1. (3 3 1)-oriented fluorite-type copper dialuminide surface: r²SCAN work function 4.42 eV
2. Ga2O3 in P61: r²SCAN density 4.65 g/cm^3, decomposition energy ΔE<sub>d</sub> (compound minus competing phases) 112 meV/atom, cohesive energy 4.82 eV atom⁻¹; vs expt.: Ga2O3 (C2/m): cohesive energy = 4.94 eV per atom (heats of formation); Ga2O3 (α (corundum), R-3c): density = 6.4762 g/cm³ (297 K, X-ray density)
3. K<sub>2</sub>SnCl<sub>4</sub> (potassium tetrachlorostannate(II)) in Cc, monoclinic: r2SCAN+rVV10 bulk modulus B<sub>0</sub> 18 GPa
4. Dy2O3 in P3m1: r²SCAN density 9.19 g/cm^3, decomposition energy ΔE<sub>d</sub> (compound minus competing phases) 78 meV/atom; vs expt.: Dy2O3 (cubic, Ia-3): density = 8120 kg/m³, or 8.12 g/cm³